First-principles data

Calculations on RbPbCl3 (space group R-3) with r²SCAN+rVV10 yield a density of 3.75 g/cm³ and an energy of cohesion of 3.33 eV atom⁻¹.
Calculations on K₂FeF₅ (space group C2/m, No. 12) with r²SCAN yield a density of 3.21 g/cm³, an energy relative to competing phases of -21 meV per atom and an energy of cohesion of 4.26 eV atom⁻¹. In the lab, K2FeF5 (orthorhombic, Pn2_1a, Pna21) shows a density of 3.16 g/cm³ (measured density).
Calculations on FeIr₃ (space group Cmmm, No. 65) with r²SCAN yield a heat of formation of -0.11 eV atom⁻¹.
Calculations on Cs₅CuSe₃ (space group I4/mcm, No. 140) with PBE yield a volume of 45.7 Å^3/atom.
With r²SCAN+U, we obtain for LiCo2GeO5 (space group P-1) a heat of formation of -1.65 eV atom⁻¹.
Calculations on KFeO(SeO₃) (space group P1, No. 1) with PBE yield a net magnetization of 0.00 μB per atom.
Calculations on NaHSe (space group Ama2) with r²SCAN yield a density of 2.26 g/cm³, an energy relative to competing phases of 6 meV per atom and an energy of cohesion of 2.68 eV atom⁻¹.
With r²SCAN, we obtain for BaCdH4 (space group P21/c) a volume of 14.4 Å^3/atom.
Calculations on Sc₆FeSb₂ (space group P6̄2m, No. 189) with PBE yield a shear modulus of 45 GPa and a Young's modulus of 113 GPa.
With a study of an altermagnet's splitting in HSE06 (with r²SCAN+U's k-mesh correction), we obtain for NiFeF₅ (space group C2, No. 5) a HSE06-calculated average altermagnetic (AM) splitting of opposite-spin bands of 0.026 eV.
With r²SCAN, we obtain for NbTcO₄ (space group P4̄2₁m, No. 113) a volume of 11.3 Å^3/atom.
Calculations on LiZr₂N₃ (space group R3̄m, No. 166) with r²SCAN yield a calculated Eg of 2.11 eV.
Calculations on Rh₃In₁₁ (space group Pm, No. 6) with r²SCAN yield a volume of 24.0 Å^3/atom.
With HSE06, we obtain for La₂AlO₃N (space group I4mm, No. 107) a calculated Eg of 2.20 eV.
Calculations on LiCrO3F (space group P63mc) (wavelength: 1064) with crystal optics for second-harmonic generation (r²SCAN+rVV10's bands, shifted to HSE06's gap) yield a SHG walk-off angle (best PM direction, 1064 nm fundamental) of 5.3 °, a birefringence value (Δn) at λ = 1064 nm of 0.126 and a shortest wavelength generated by phase-matched frequency doubling of 333 nm.
Calculations on La₄Ni₇Sn₈ (space group P4̄2m, No. 111) with r²SCAN yield a volume of 21.2 Å^3/atom.
With r²SCAN, we obtain for NdMg (space group Pm-3m) a partial density of Nd d states at the Fermi energy of 1.77 per eV per Nd atom.
Calculations on HgReO₄ (space group R3̄m, No. 166) with r²SCAN+rVV10 yield a net magnetization of 0.00 μB per atom.
Calculations on Na₄HgSb₂ (space group R3̄m, No. 166) with a fit to the RPA's screening (on r²SCAN's bands) yield a range-separation parameter μ of 0.98 Å⁻¹.
With r²SCAN+U, we obtain for Ra₂TiReO₆ (space group C2, No. 5) a density of 9.62 g/cm³ and an energy relative to competing phases of 36 meV per atom.
With r²SCAN, we obtain for Hf₇Ge₃O₂₀ (space group C2, No. 5) a density of 9.13 g/cm³ and an energy of cohesion of 6.95 eV atom⁻¹.
Calculations on tellurobismuthite (Bi₂Te₃) (start: HSE06) with GW (G0W0@HSE06) yield a calculated Eg of 0.93 eV. Measurements on Bi2Te3 (R-3m) find a band gap of 0.13 eV (trigonal).
Calculations on Ag₂BaSnSe₄ (space group I222, No. 23) with r²SCAN+rVV10 yield a bulk elastic modulus of 37 GPa.
Calculations on Tl₂GaAlSe₄ (space group P4̄m2, No. 115) with r²SCAN+rVV10 yield a net magnetization of 0.00 μB per atom.
Calculations on RbMnBr₃ (space group Pm3̄m, No. 221) with r²SCAN+U+rVV10 yield a maximum local magnetic moment of 4.51 μ_B, a magnetization of 0.00 T and a ferromagnetic stabilization energy relative to the lowest competing magnetic order of -37 meV per magnetic atom. Experimentally, RbMnBr3 (CsNiCl3 type, P63/mmc) has an ordered moment of 3.6 μB (for Mn, extrapolated to 0 K, neutron diffraction).
With DD-RSH-CAM, we obtain for Tl₅Tm₂Bi₃Te₁₀ (space group C2/m, No. 12) (remark: 4f levels left out) a calculated Eg of 1.17 eV.
Calculations on Y₃Ga₄ (space group Cmcm, No. 63) with PBE yield a calculated Eg of 0.00 eV.
Calculations on ThMnH₃ (space group P4/mmm, No. 123) with r²SCAN yield a net magnetization of 0.00 μB per atom.
With r²SCAN, we obtain for KVOF3 (space group Cmc21) a net magnetization of 0.00 μB per atom.
Calculations on Co3O4 (space group I-4) with r²SCAN+U+rVV10 yield a density of 4.40 g/cm³ and an energy relative to competing phases of 308 meV per atom. In experiments on Co3O4 (spinel, Fd-3m), the density is 6.07 g/cm³.
With HSE06, we obtain for Lu₄C₃ (space group I4̄3d, No. 220) a calculated direct band gap of 1.21 eV.
With PBEsol with Hubbard-I f levels, we obtain for CeB₁₂ (space group Fm3̄m, No. 225) a calculated band gap in the Hubbard-I approximation (zero or set by a 4f level) of 0.0 eV.